Calculated properties

Formula  Space group  Case  Method  Remark  Result
SnZrF6  Fm-3m, no. 225  electron carriers  r²SCAN+SOC  -  Seebeck coefficient at 900 K (doping 1e+18 per cm³) -778 μV/K; Seebeck coefficient at 900 K (doping 1e+19 per cm³) -579 μV/K; Seebeck coefficient at 900 K (doping 1e+20 per cm³) -381 μV/K; Seebeck coefficient at 900 K (doping 1e+21 per cm³) -185 μV/K
Nb2Cs5S4Cl9  Immm, no. 71  mobile holes (h⁺)  r²SCAN+SOC  -  Seebeck coefficient at 900 K (doping 1e+18 per cm³) 699 μV/K; Seebeck coefficient at 900 K (doping 1e+19 per cm³) 500 μV/K; Seebeck coefficient at 900 K (doping 1e+20 per cm³) 300 μV/K; Seebeck coefficient at 900 K (doping 1e+21 per cm³) 77 μV/K
praseodymium hydroxide  P63/m, no. 176  mobile holes (h⁺)  HSE06 hybrid DFT  -  Seebeck coefficient at 900 K (doping 1e+18 per cm³) 719 μV/K; Seebeck coefficient at 900 K (doping 1e+19 per cm³) 521 μV/K; Seebeck coefficient at 900 K (doping 1e+20 per cm³) 326 μV/K; Seebeck coefficient at 900 K (doping 1e+21 per cm³) 159 μV/K
ordered Mg0.25Cd0.75Te  P-43m, no. 215  mobile holes (h⁺)  r²SCAN+SOC  -  Seebeck coefficient at 900 K (doping 1e+18 per cm³) 648 μV/K; Seebeck coefficient at 900 K (doping 1e+19 per cm³) 450 μV/K; Seebeck coefficient at 900 K (doping 1e+20 per cm³) 258 μV/K; Seebeck coefficient at 900 K (doping 1e+21 per cm³) 106 μV/K
WSiO5  C2/c  electrons  HSE06+SOC  -  Seebeck coefficient at 900 K (doping 1e+18 per cm³) -764 μV/K; Seebeck coefficient at 900 K (doping 1e+19 per cm³) -566 μV/K; Seebeck coefficient at 900 K (doping 1e+20 per cm³) -368 μV/K; Seebeck coefficient at 900 K (doping 1e+21 per cm³) -177 μV/K
Cd2TeS  P-4m2  holes  r²SCAN+SOC  The undoped crystal's own electrons and holes change the coefficient by 10 μV/K or more up to 10¹⁸ per cm³ at 900 K, and the second set's often at heavier doping and lower temperature too. Those values hang on the gap, and on giving electrons and holes the same relaxation time. r2SCAN usually makes a gap too narrow. HSE06 gives these bands a gap of 1.15 eV  Seebeck coefficient at 900 K (doping 1e+18 per cm³) 487 μV/K; Seebeck coefficient at 900 K (doping 1e+19 per cm³) 461 μV/K; Seebeck coefficient at 900 K (doping 1e+20 per cm³) 284 μV/K; Seebeck coefficient at 900 K (doping 1e+21 per cm³) 151 μV/K
In7AlAs8  F-43m  electrons  r²SCAN+SOC  The undoped crystal's own electrons and holes change the coefficient by 10 μV/K or more up to 10¹⁸ per cm³ at 900 K, and the second set's often at heavier doping and lower temperature too. Those values hang on the gap, and on giving electrons and holes the same relaxation time. r2SCAN usually makes a gap too narrow. HSE06 gives these bands a gap of 0.63 eV  Seebeck coefficient at 900 K (doping 1e+18 per cm³) -159 μV/K; Seebeck coefficient at 900 K (doping 1e+19 per cm³) -105 μV/K
CuYOSe  P4/nmm, no. 129  mobile holes (h⁺)  r²SCAN+SOC  -  Seebeck coefficient at 900 K (doping 1e+18 per cm³) 742 μV/K; Seebeck coefficient at 900 K (doping 1e+19 per cm³) 544 μV/K; Seebeck coefficient at 900 K (doping 1e+20 per cm³) 347 μV/K; Seebeck coefficient at 900 K (doping 1e+21 per cm³) 164 μV/K